Computed values

olivine-type Mn2SiS4(121) surface (Pnma, orthorhombic) | DFT-r2SCAN | surface energy: 0.48 J/m²
Hf2Ge(103) surface (I4/mcm, tetragonal) | DFT-r2SCAN | surface energy: 2.27 J/m²
cubic double perovskite Ba2MgWO6(210) surface | DFT-PBEsol | surface energy: 1.17 J/m²
Hf4AlC2N (P63mc), (10-11) surface | DFT-r2SCAN | surface energy: 2.11 J/m²
Ca2Pt2Ge(11-1) surface (C2/c, monoclinic) | DFT (LDA) | surface energy: 1.06 J/m²
KNb4O6(001) surface (P4/mmm, tetragonal) | DFT-r2SCAN | surface energy: 0.88 J/m²
TiMnPt2 (P4/mmm), (212) surface | DFT-r2SCAN | surface energy: 1.96 J/m²
Ta6W(14-50) surface (R-3, rhombohedral) | r2SCAN+rVV10 | surface energy: 3.00 J/m²
La2Zr2O7 (Fd-3m), (111) surface | r2SCAN+rVV10 (remark: may be polar) | surface energy: 1.68 J/m²
Pd3Te8(11-20) surface (R-3, rhombohedral) | r2SCAN+rVV10 | surface energy: 0.54 J/m²
Ca2Ni3Si5(121) surface (Ibam, orthorhombic), non-spin-polarized | DFT-r2SCAN | surface energy: 1.37 J/m²
cubic PbHfO3(210) surface | DFT-r2SCAN (remark: perhaps lowered by a distortion) | surface energy: 1.04 J/m²
Pb8Sn7IrTe16(021) surface (Cm, monoclinic) | r2SCAN+rVV10 | surface energy: 0.34 J/m²
NaLi3Nb8O22(001) surface (P1, triclinic) | DFT-r2SCAN | surface energy: 0.93 J/m²
ThWSn2(210) surface (Pnma, orthorhombic) | r2SCAN+rVV10 | surface energy: 0.95 J/m²
ZrTaN2(210) surface (P4/mmm, tetragonal) | DFT-r2SCAN | surface energy: 1.77 J/m²
Nb3Pd(221) surface (Pm-3n, cubic) | DFT-r2SCAN | surface energy: 2.51 J/m²
Sc8Te(301) surface (I4/mmm, tetragonal) | r2SCAN+rVV10 | surface energy: 1.03 J/m²
LaMg2Ni9(01-12) surface (R-3m, rhombohedral) | DFT-r2SCAN | surface energy: 1.82 J/m²
AlB15As8P8(011) surface (C2, monoclinic) | DFT-r2SCAN | surface energy: 1.57 J/m²
LaP5 (P21/m), (001) surface | DFT-r2SCAN | surface energy: 0.58 J/m²
defect chalcopyrite ZnIn2Te4(100) surface | r2SCAN+rVV10 | surface energy: 0.51 J/m²
CoNi2AlSi5(11-2) surface (C2/c, monoclinic), non-spin-polarized | DFT-r2SCAN | surface energy: 1.56 J/m²
CsI5(021) surface (Cmcm, orthorhombic) | r2SCAN+rVV10 | surface energy: 0.17 J/m²